{"compound": "the aqueous cleavage of the Si-Si bond of SiH2(OH)-Si(SiH3)(GeH3)2 (a cluster model of SiGe) by HF2⁻", "system": "3 further explicit waters, etchant at 1 mol/L, associative path", "method": "PBE0-D3(BJ)/SMD//B3LYP-D4", "remark": "this method missed its lab check", "free energy of the product complex with respect to the isolated reactants at 25 °C [kJ/mol]": -63.7}
{"compound": "elementary step H2(ads) + O(ads) → OH(ads) + H(ads) on Mo(321)", "method": "r2SCAN+rVV10//rev-vdW-DF2", "remark": "the same calculation in rev-vdW-DF2 missed its lab check", "E_a relative to separately adsorbed reactants [eV]": 0.96}
{"compound": "the reaction Ru(cymene)(chd)* → Ru(chd)* + cymene* on Ru(0001)", "system": "chd: 1,3-cyclohexadiene, cymene: p-cymene", "method": "optB88-vdW//rev-vdW-DF2", "remark": "this method puts whole depositions too far uphill", "surface reaction energy ΔE, each adsorbate in its own cell [eV]": -2.56}
{"compound": "gas-phase dissociation BMe(AsH3)⁺ → B(AsH3) + CH3⁺", "method": "ωB97M-V//ωB97X-D3(BJ)", "remark": "not checked against measurements", "dissociation energy at 0 K [eV]": 7.04}
{"compound": "F⁻ attack in aqueous solution that breaks the Si–Si bond of Si(OH)2-Si on a (100)-type edge of a ten-atom silicon cage passivated with hydrogen", "system": "associative pathway, 3 additional explicit waters, etchant concentration 1 mol/L", "method": "r2SCAN-D4/SMD//B3LYP-D4", "remark": "this method missed its lab check; the change with temperature is unreliable", "log10 of the per-bond transition state theory rate in s⁻¹ at 80 °C in 1 M etchant": 6.4}
{"compound": "low-density a-InGaZnO4 model with ρ = 5.53 g·cm⁻³", "system": "O atom (bonded to 1 In and 2 Ga at 1.83 to 2.23 Å), undefected host, quenched structure no. 8", "method": "HSE06 on r2SCAN geometries", "remark": "such values missed their lab check; a learned potential made the glass", "¹⁷O QCC (C_Q) [MHz]": 5.93}
{"compound": "Cl-for-O substitution in amorphous In-Ga oxide with 3 In to every 1 Ga", "system": "at E_F = E_CBM, against ½Cl2 and ½O2", "method": "HISS", "remark": "a learned potential made the glass; not checked against measurements; some sites trap no further electrons", "formation energy spread (1σ) over sites at charge +1 [eV]": 0.41}
{"compound": "(001) SnF4 surface", "system": "ligand transfer F* + SiCl4 → Cl* + SiFCl3, which hands Cl to a top Sn atom (originally bonded to 6 F), simulation cell with a 1.65 nm² cross-section parallel to the surface", "method": "transition-state theory on RPBE//r2SCAN+rVV10", "remark": "r2SCAN+rVV10 missed its lab check on barriers", "log10 of the reaction rate per free site (s⁻¹) from the gas at 1 Torr and 150 °C": -21.0, "log10 of the reaction rate per free site (s⁻¹) from the gas at 1 Torr and 250 °C": -16.8, "log10 of the reaction rate per free site (s⁻¹) from the gas at 1 Torr and 350 °C": -14.0}
{"compound": "pseudomorphic GaP on Si(001)", "system": "Si atom (bonded to 4 Si at 2.35 to 2.36 Å; 8.1 Å into the Si from the interface) in a stack", "method": "PBEsol ΔSCF on HSE06 geometries", "remark": "atoms' shifts narrowly missed their lab check; one small model of the interface; the frozen core made Si's shifts 12% too large in test molecules", "Si 2p BE shift (reference: mean Si⁰ peak position inside the Si layer) [eV]": 0.00, "initial-state component of the Si 2p chemical shift from the mean peak position inside the silicon [eV]": 0.00, "final-state screening component of the Si 2p XPS shift from the mean line in the bulk-like region of the Si [eV]": 0.00}
{"compound": "4H-SiC", "space_group": "#186", "system": "W_i, 4H crystal, uncharged defect", "method": "r2SCAN + T-matrix", "remark": "not checked against measurements", "resonance frequency for phonon scattering [THz]": 4.1}
{"compound": "ZrSiO4", "space_group": "I41/amd", "system": "vacancy of Si, charge -1, spin 1/2, about C1 symmetry, nucleus: O with 1 O at 1.31 Å and 2 Zr at 2.20 to 2.32 Å, 1.31 Å from the atom with the most spin", "method": "r2SCAN on HSE06 geometries", "remark": "the state is in doubt", "¹⁷O quadrupolar coupling constant C_Q [MHz]": -13.7, "N↑ − N↓ in the atom's Voronoi cell [electrons]": 0.280}
{"compound": "Si(CH3)(OC(CH3)(CHC(CH3)(O))) adsorbed on Ir(111)", "method": "RPBE//rev-vdW-DF2", "remark": "the same calculation in rev-vdW-DF2 missed its lab check", "formation energy (gas-phase reference states: CH4, SiH4, H2O, H2) [eV]": 5.05}
{"compound": "amorphous-phase Ga2O3", "system": "Ga atom (bonded to 4 O; to 5 O without the defect; 2.26 Å from the defect) at an O vacancy (charge 0; the missing O was bonded to 4 Ga; nearest metals Ga at 1.5 Å, Ga at 1.8 Å, Ga at 2.3 Å, Ga at 2.3 Å and Ga at 3.4 Å)", "method": "HSE06 on r2SCAN geometries", "remark": "such values missed their lab check; a learned potential made the glass", "C_Q(⁷¹Ga) [MHz]": 19.5}
{"compound": "wurtzite AlN", "space_group": "P63mc", "system": "Si on Al's site, charge 0, spin 1/2, about Cs symmetry, nucleus: N with 4 Al at 1.87 to 1.88 Å, 3.52 Å from the atom with the most spin", "method": "r2SCAN on HSE06 geometries", "remark": "this charge is never the stable one; in a test radical the isotropic part was over 25% off the all-electron value", "isotropic part of the nitrogen-14 hyperfine tensor [MHz]": 26.5, "¹⁴N dipolar HFCC A_dip (A∥ = A_iso + 2A_dip) [MHz]": 1.30}
{"compound": "a shorted capacitor of polar (Pca21) Hf0.5Zr0.5O2 (001) between VO2-ended SrVO3(001) electrodes", "system": "8 cation planes thick, ordered alloy, cubic perovskite SrVO3 strained to fit the film, abrupt single-domain model, polarization counted from cubic fluorite", "method": "r2SCAN+rVV10", "remark": "not checked against measurements", "mean out-of-plane polar shift between the cation and anion sublattices in the bulk [angstrom]": 0.29}
{"compound": "amorphous oxide of Ga and Zn in the atomic ratio 2:1", "system": "O atom (bonded to 3 Ga at 1.86 to 1.92 Å) (the highest in coupling of 3 such), undefected host, quenched structure no. 1", "method": "LAK on r2SCAN geometries", "remark": "such values missed their lab check; a learned potential made the glass", "¹⁷O QCC (C_Q) [MHz]": 5.92}
{"compound": "methyl-functionalized amorphous SiO2 (model of SiOCH) with 2.8 Si-CH3/nm² and 1.4 OH/nm²", "system": "reaction O-H* + Ge2H6 → O-GeH3* + GeH4, cell footprint 1.45 nm²", "method": "optB88-vdW//r2SCAN+rVV10", "remark": "r2SCAN+rVV10 missed its lab check on barriers; one patch of a glass that a learned potential made; the slab may have a lower form", "activation energy from the adsorbed state [eV]": 2.07, "apparent activation energy relative to the separated reactants [eV]": 1.46}
{"compound": "dissociative ionization of gas-phase OsO2Cl2 by electron impact to give OsO2Cl⁺ + Cl + 2e⁻", "method": "PBE0-D3(BJ)//ωB97X-D3(BJ)", "remark": "not checked against measurements", "thermochemical threshold E_th(0 K) [eV]": 12.47}
{"compound": "metathesis reaction GaF3 + TiCl4 → GaClF2 + TiCl3F in the gas phase", "method": "PBE0-D3(BJ)//ωB97X-D3(BJ)", "remark": "not checked against measurements", "enthalpy change from reactants to products at 298 K [kJ/mol]": -58.0}
{"compound": "anatase TiO2", "system": "(100) film at -2% biaxial strain, space group Imma, the ideal anatase cell's axes", "method": "PBEsol on r2SCAN+rVV10 geometries", "remark": "not checked against measurements", "site-averaged aa component of the Ti Born effective charge tensor [e]": 6.32, "mean Born effective charge Z*_bb of Ti [e]": 6.82, "mean Born effective charge Z*_cc of Ti [e]": 5.68, "site-averaged aa component of the O Born effective charge tensor [e]": -3.16, "mean Born effective charge Z*_bb of O [e]": -3.41, "mean Born effective charge Z*_cc of O [e]": -2.84}
{"compound": "rock salt AlN with Sc on 12.5% of the cation sites", "system": "stress-free, one quasi-random Al42Sc6N48 cell", "method": "r2SCAN+rVV10", "a-axis lattice constant [angstrom]": 4.104}
{"compound": "cleavage of the RuH(PF3)3–H bond in gas-phase RuH2(PF3)3", "method": "B2GP-PLYP-D3(BJ)//ωB97X-D3(BJ)", "remark": "not checked against measurements", "0 K bond dissociation energy [eV]": 3.06}
{"compound": "the gas-phase reaction Sn(OH) → Sn + OH", "method": "a collision-limit estimate on PBE0-D3(BJ)", "remark": "not checked against measurements; spin-orbit coupling is treated only roughly", "upper bound on log10(k∞/s⁻¹) at 200 °C": -22.5, "upper bound on log10(k∞/s⁻¹) at 300 °C": -16.0, "upper bound on log10(k∞/s⁻¹) at 400 °C": -11.4}
{"compound": "beta-Si3N4", "system": "V_N, lowest-energy structure taken separately for each charge", "method": "DD-r2SCAN", "remark": "not checked against measurements", "relaxation volume of the defect with charge 0 [Å³]": -1.9}
{"compound": "iridium interstitial in amorphous TiB2", "system": "largest-void insertion with ionic relaxation, mean of the per-site values", "method": "PBEsol on r2SCAN geometries", "remark": "not checked against measurements; a learned potential made the glass; the glass settled further at some sites", "solution energy relative to bulk Ir [eV]": -1.19}
{"compound": "wurtzite AlN with Ca on 16.7% of the cation sites and Hf on 16.7% of the cation sites", "system": "stress-free, one quasi-random Al32Ca8Hf8N48 cell", "method": "LDA", "remark": "the same calculation in r2SCAN+rVV10 missed its lab check", "ε∞ (E ⊥ c)": 5.37, "electronic contribution-only relative permittivity ε_∞,33, 3 ∥ c": 5.58}
{"compound": "clean Pt(111)", "system": "reaction Ru(chd)(CO)3 → Ru(chd)(CO)2* + CO* (Ru(chd)(CO)3 = tricarbonyl(1,3-cyclohexadiene)ruthenium), cell footprint 1.07 nm²", "method": "rev-vdW-DF2//r2SCAN+rVV10", "remark": "r2SCAN+rVV10 missed its lab check on barriers; a lower path may exist; its electronic state is in doubt", "apparent activation energy relative to the separated reactants [eV]": -2.67}
{"compound": "wurtzite AlN in which Ti replaces 2.08% of the cations and C replaces 2.08% of the anions", "system": "fully relaxed, single Al47TiCN47 SQS, single domain", "method": "r2SCAN+rVV10", "remark": "this method missed its lab check", "piezoelectric tensor component d33 [pm/V]": 5.4, "piezoelectric tensor component d31 [pm/V]": -2.2, "piezoelectric tensor component d15 [pm/V]": -2.4, "d33,f of a substrate-clamped film along the c axis [pm/V]": 4.11}
{"compound": "the gas-phase dissociative ionization e⁻ + InMeCl2 → InCl2 + CH3⁺ + 2 e⁻", "method": "PBE0-D3(BJ)//ωB97X-D3(BJ)", "remark": "not checked against measurements", "thermochemical threshold E_th(0 K) [eV]": 12.56}
{"compound": "(110) generalized stacking fault at u = 0.5b (b = 1/2[1-11]) in a bcc Mo0.917Nb0.083 random solid solution", "system": "solute atoms not allowed to segregate", "method": "r2SCAN", "remark": "rough", "fault-normal expansion [angstrom]": 0.18}
{"compound": "P21/c monoclinic phase of ZrO2 with Er dopants at 18.8% of cation sites and charge-neutralizing O vacancies at 4.69% of sites", "system": "zero stress, one Zr26Er6O61 special quasirandom structure (SQS)", "method": "HSE06", "remark": "not checked against measurements; 4f levels left out", "calculated energy band gap (counting any defect levels) [eV]": 5.2}
{"compound": "Ti(NH)I4 adsorbed on the N/Ti-terminated TiN(100) surface", "method": "rev-vdW-DF2", "remark": "this method missed its lab check", "formation energy referenced to solid Ti and gas-phase HI, NH3 and H2 [eV]": -8.08}